First-principles data

HSE06 on r²SCAN+rVV10 geometries gives an 8-layer MoSe2 slab with the stacking sequence AbA BcB CaC AbA BcB CaC AbA BcB (sites lettered from the bottom, anions in capitals) (remark: not checked against measurements) a V_2 − V_1 (mean electrostatic potential at each layer's atoms, layers numbered from the bottom) of -38.8 mV, a V_3 − V_2 (mean electrostatic potential at each layer's atoms, layers numbered from the bottom) of -47.8 mV, a V_4 − V_3 (mean electrostatic potential at each layer's atoms, layers numbered from the bottom) of -48.2 mV, a V_5 − V_4 (mean electrostatic potential at each layer's atoms, layers numbered from the bottom) of -48.3 mV, a V_6 − V_5 (mean electrostatic potential at each layer's atoms, layers numbered from the bottom) of -48.3 mV and a V_7 − V_6 (mean electrostatic potential at each layer's atoms, layers numbered from the bottom) of -48.3 mV.
rev-vdW-DF2 gives a 5-layer stack of WSe2 in AbA BcB CaC AcA CaC stacking (sites lettered from the bottom, anions in capitals) (remark: not checked against measurements) a V_2 − V_1 (mean electrostatic potential at each layer's atoms, layers numbered from the bottom) of -42.6 mV, a V_3 − V_2 (mean electrostatic potential at each layer's atoms, layers numbered from the bottom) of -52.5 mV, a V_4 − V_3 (mean electrostatic potential at each layer's atoms, layers numbered from the bottom) of -1.2 mV and a V_5 − V_4 (mean electrostatic potential at each layer's atoms, layers numbered from the bottom) of -9.7 mV.
DFT (LDA) gives a 5-layer stack of MoS2 in AbA BcB CaC AbA BaB stacking (sites lettered from the bottom, anions in capitals) (remark: not checked against measurements) a V_2 − V_1 (mean electrostatic potential at each layer's atoms, layers numbered from the bottom) of -68.4 mV, a V_3 − V_2 (mean electrostatic potential at each layer's atoms, layers numbered from the bottom) of -83.0 mV, a V_4 − V_3 (mean electrostatic potential at each layer's atoms, layers numbered from the bottom) of -83.3 mV and a V_5 − V_4 (mean electrostatic potential at each layer's atoms, layers numbered from the bottom) of -15.4 mV.
DFT (LDA) gives a 5-layer stack of InSe in AbbA CaaC AbbA CaaC AbbA stacking (sites lettered from the bottom, anions in capitals) (remark: not checked against measurements) a V_2 − V_1 (mean electrostatic potential at each layer's atoms, layers numbered from the bottom) of 37.7 mV, a V_3 − V_2 (mean electrostatic potential at each layer's atoms, layers numbered from the bottom) of -16.2 mV, a V_4 − V_3 (mean electrostatic potential at each layer's atoms, layers numbered from the bottom) of 16.2 mV and a V_5 − V_4 (mean electrostatic potential at each layer's atoms, layers numbered from the bottom) of -37.7 mV.
DFT (LDA) predicts that a 4-layer stack of H-MoTe2 in AbA BcB CbC AcA stacking (sites lettered from the bottom, anions in capitals) (remark: not checked against measurements) has a V_2 − V_1 (mean electrostatic potential at each layer's atoms, layers numbered from the bottom) of -51.2 mV, a V_3 − V_2 (mean electrostatic potential at each layer's atoms, layers numbered from the bottom) of 0.0 mV and a V_4 − V_3 (mean electrostatic potential at each layer's atoms, layers numbered from the bottom) of 51.2 mV.
optB86b-vdW predicts that WS2 (4 ML, layer sequence AbA BcB CbC BcB) (sites lettered from the bottom, anions in capitals) (remark: not checked against measurements) has a V_2 − V_1 (mean electrostatic potential at each layer's atoms, layers numbered from the bottom) of -49.8 mV, a V_3 − V_2 (mean electrostatic potential at each layer's atoms, layers numbered from the bottom) of -0.8 mV and a V_4 − V_3 (mean electrostatic potential at each layer's atoms, layers numbered from the bottom) of -7.2 mV.
DFT (LDA) gives a 5-layer stack of BN in Ab Bc Ca Bc Ca stacking (sites lettered from the bottom, anions in capitals) (remark: not checked against measurements) a V_2 − V_1 (mean electrostatic potential at each layer's atoms, layers numbered from the bottom) of 163.4 mV, a V_3 − V_2 (mean electrostatic potential at each layer's atoms, layers numbered from the bottom) of 141.9 mV, a V_4 − V_3 (mean electrostatic potential at each layer's atoms, layers numbered from the bottom) of -136.7 mV and a V_5 − V_4 (mean electrostatic potential at each layer's atoms, layers numbered from the bottom) of 126.3 mV.
optB86b-vdW gives a 4-layer stack of WSi2N4 in AbBcBbA BcCaCcB AbBcBbA BcCaCcB stacking (sites lettered from the bottom, anions in capitals) (remark: not checked against measurements) a V_2 − V_1 (mean electrostatic potential at each layer's atoms, layers numbered from the bottom) of 138.8 mV, a V_3 − V_2 (mean electrostatic potential at each layer's atoms, layers numbered from the bottom) of -134.5 mV and a V_4 − V_3 (mean electrostatic potential at each layer's atoms, layers numbered from the bottom) of 134.2 mV.
HSE06 on r²SCAN+rVV10 geometries predicts that a 4-layer stack of GaS in AbbA BccB AbbA BccB stacking (sites lettered from the bottom, anions in capitals) (remark: not checked against measurements) has a V_2 − V_1 (mean electrostatic potential at each layer's atoms, layers numbered from the bottom) of 0.2 mV, a V_3 − V_2 (mean electrostatic potential at each layer's atoms, layers numbered from the bottom) of 7.1 mV and a V_4 − V_3 (mean electrostatic potential at each layer's atoms, layers numbered from the bottom) of -14.1 mV.
HSE06 on r²SCAN+rVV10 geometries predicts that a stack of α-In2Se3 (fourfold side down), α-In2Se3 (fourfold side down) and α-In2Se3 (fourfold side up) (bottom to top) in AbBcA CbBaC AcBbA stacking (sites lettered from the bottom, anions in capitals) (remark: not checked against measurements) has a V_2 − V_1 (mean electrostatic potential at each layer's atoms, layers numbered from the bottom) of -1357.3 mV and a V_3 − V_2 (mean electrostatic potential at each layer's atoms, layers numbered from the bottom) of -14.1 mV.
r²SCAN+rVV10 gives a 4-layer stack of MoSi2N4 in AbBcBbA BcCaCcB AbBcBbA BcCaCcB stacking (sites lettered from the bottom, anions in capitals) (remark: not checked against measurements) a V_2 − V_1 (mean electrostatic potential at each layer's atoms, layers numbered from the bottom) of 129.6 mV, a 2D electron density gained by layer 2 from layer 1 beneath it of -2.64 ×10¹² cm⁻², a V_3 − V_2 (mean electrostatic potential at each layer's atoms, layers numbered from the bottom) of -125.6 mV, a 2D electron density gained by layer 3 from layer 2 beneath it of 2.67 ×10¹² cm⁻², a V_4 − V_3 (mean electrostatic potential at each layer's atoms, layers numbered from the bottom) of 122.9 mV and a 2D electron density gained by layer 4 from layer 3 beneath it of -2.65 ×10¹² cm⁻².
rev-vdW-DF2 with spin-orbit coupling predicts that a stack of α-In2Se3-type In2S3 (fourfold side down), α-In2Se3-type In2S3 (fourfold side up) and α-In2Se3-type In2S3 (fourfold side down) (bottom to top) in AbBcA BaCcB CaAbC stacking (sites lettered from the bottom, anions in capitals) (remark: not checked against measurements) has a V_2 − V_1 (mean electrostatic potential at each layer's atoms, layers numbered from the bottom) of 16.5 mV and a V_3 − V_2 (mean electrostatic potential at each layer's atoms, layers numbered from the bottom) of -5.2 mV.